crystal & symmetry & method & result \\
\hline
Ba2CaO3 & P-3m1, No. 164 & r²SCAN & root-mean-square displacement of barium along the c axis at 298 K 0.097 Å; root-mean-square displacement of barium perpendicular to the c axis at 298 K 0.090 Å; root-mean-square displacement of calcium along the c axis at 298 K 0.085 Å; root-mean-square displacement of calcium perpendicular to the c axis at 298 K 0.109 Å; root-mean-square displacement of oxygen along the c axis at 298 K 0.105 Å; root-mean-square displacement of oxygen perpendicular to the c axis at 298 K 0.108 Å \\
FMnSbSr & P4/nmm, No. 129 & r²SCAN & root-mean-square displacement of fluorine along the c axis at 298 K 0.112 Å; root-mean-square displacement of fluorine perpendicular to the c axis at 298 K 0.107 Å \\
OZr3 & R-3c, No. 167 & r²SCAN & root-mean-square displacement of zirconium along the c axis at 298 K 0.066 Å; root-mean-square displacement of zirconium perpendicular to the c axis at 298 K 0.067 Å; root-mean-square displacement of oxygen along the c axis at 298 K 0.070 Å; root-mean-square displacement of oxygen perpendicular to the c axis at 298 K 0.072 Å \\
LiNbO6U & P2_1/c, No. 14 & r²SCAN & rms displacement of Nb along the a axis at 298 K 0.081 Å; b-axis RMS displacement of Nb at 298 K 0.057 Å; root-mean-square displacement of niobium along the c axis at 298 K 0.061 Å; rms displacement of O along the a axis at 298 K 0.100 Å; b-axis RMS displacement of O at 298 K 0.094 Å; root-mean-square displacement of oxygen along the c axis at 298 K 0.097 Å \\
BeSnAsP & Cc & r²SCAN & rms displacement of Be along the a axis at 298 K 0.095 Å; b-axis RMS displacement of Be at 298 K 0.096 Å; root-mean-square displacement of beryllium along the c axis at 298 K 0.093 Å; rms displacement of Sn along the a axis at 298 K 0.083 Å; b-axis RMS displacement of Sn at 298 K 0.084 Å; root-mean-square displacement of tin along the c axis at 298 K 0.084 Å \\
Al3H12LiMg & P2_1/c, No. 14 & r²SCAN & rms displacement of Li along the a axis at 298 K 0.182 Å; b-axis RMS displacement of Li at 298 K 0.173 Å; root-mean-square displacement of lithium along the c axis at 298 K 0.175 Å; rms displacement of Mg along the a axis at 298 K 0.140 Å; b-axis RMS displacement of Mg at 298 K 0.136 Å; root-mean-square displacement of magnesium along the c axis at 298 K 0.151 Å \\
CeLi8O6 & R-3, No. 148 & r²SCAN & root-mean-square displacement of lithium along the c axis at 298 K 0.123 Å; root-mean-square displacement of lithium perpendicular to the c axis at 298 K 0.112 Å; root-mean-square displacement of cerium along the c axis at 298 K 0.062 Å; root-mean-square displacement of cerium perpendicular to the c axis at 298 K 0.068 Å; root-mean-square displacement of oxygen along the c axis at 298 K 0.089 Å; root-mean-square displacement of oxygen perpendicular to the c axis at 298 K 0.088 Å \\
CaF6Ge & R-3, No. 148 & r²SCAN & root-mean-square displacement of calcium along the c axis at 298 K 0.106 Å; root-mean-square displacement of calcium perpendicular to the c axis at 298 K 0.115 Å; root-mean-square displacement of germanium along the c axis at 298 K 0.092 Å; root-mean-square displacement of germanium perpendicular to the c axis at 298 K 0.103 Å; root-mean-square displacement of fluorine along the c axis at 298 K 0.148 Å; root-mean-square displacement of fluorine perpendicular to the c axis at 298 K 0.147 Å \\
Mg2O6SbV & R3, No. 146 & r²SCAN & root-mean-square displacement of oxygen along the c axis at 298 K 0.073 Å; root-mean-square displacement of oxygen perpendicular to the c axis at 298 K 0.068 Å \\
LaO4V & I4_1/a, No. 88 & r²SCAN & root-mean-square displacement of lanthanum along the c axis at 298 K 0.070 Å; root-mean-square displacement of lanthanum perpendicular to the c axis at 298 K 0.079 Å; root-mean-square displacement of vanadium along the c axis at 298 K 0.077 Å; root-mean-square displacement of vanadium perpendicular to the c axis at 298 K 0.066 Å; root-mean-square displacement of oxygen along the c axis at 298 K 0.096 Å; root-mean-square displacement of oxygen perpendicular to the c axis at 298 K 0.096 Å \\
CoNi2O8P2 & P2_1, No. 4 & r²SCAN+U & rms displacement of P along the a axis at 298 K 0.067 Å; b-axis RMS displacement of P at 298 K 0.060 Å; root-mean-square displacement of phosphorus along the c axis at 298 K 0.064 Å; rms displacement of O along the a axis at 298 K 0.084 Å; b-axis RMS displacement of O at 298 K 0.076 Å; root-mean-square displacement of oxygen along the c axis at 298 K 0.082 Å \\
AlCoCuSe4 & P4_122, No. 91 & r²SCAN & root-mean-square displacement of copper along the c axis at 298 K 0.098 Å; root-mean-square displacement of copper perpendicular to the c axis at 298 K 0.098 Å; root-mean-square displacement of cobalt along the c axis at 298 K 0.081 Å; root-mean-square displacement of cobalt perpendicular to the c axis at 298 K 0.082 Å; root-mean-square displacement of aluminum along the c axis at 298 K 0.101 Å; root-mean-square displacement of aluminum perpendicular to the c axis at 298 K 0.095 Å \\
Ba2K3S6U & C2/m, No. 12 & r²SCAN+rVV10 & rms displacement of K along the a axis at 298 K 0.168 Å; b-axis RMS displacement of K at 298 K 0.145 Å; root-mean-square displacement of potassium along the c axis at 298 K 0.149 Å; rms displacement of Ba along the a axis at 298 K 0.096 Å; b-axis RMS displacement of Ba at 298 K 0.095 Å; root-mean-square displacement of barium along the c axis at 298 K 0.126 Å \\
Cl8K2Mn3 & C2/m, No. 12 & r²SCAN+U+rVV10 & rms displacement of K along the a axis at 298 K 0.147 Å; b-axis RMS displacement of K at 298 K 0.179 Å; root-mean-square displacement of potassium along the c axis at 298 K 0.169 Å; rms displacement of Mn along the a axis at 298 K 0.153 Å; b-axis RMS displacement of Mn at 298 K 0.138 Å; root-mean-square displacement of manganese along the c axis at 298 K 0.133 Å \\
Ti2VO5 & C2/c & r²SCAN+U & rms displacement of Ti along the a axis at 298 K 0.061 Å; b-axis RMS displacement of Ti at 298 K 0.069 Å; root-mean-square displacement of titanium along the c axis at 298 K 0.065 Å; rms displacement of V along the a axis at 298 K 0.066 Å; b-axis RMS displacement of V at 298 K 0.058 Å; root-mean-square displacement of vanadium along the c axis at 298 K 0.062 Å \\
NdPO4 & P21/c & r²SCAN & rms displacement of Nd along the a axis at 298 K 0.068 Å; b-axis RMS displacement of Nd at 298 K 0.065 Å; root-mean-square displacement of neodymium along the c axis at 298 K 0.066 Å; rms displacement of P along the a axis at 298 K 0.061 Å; b-axis RMS displacement of P at 298 K 0.063 Å; root-mean-square displacement of phosphorus along the c axis at 298 K 0.063 Å \\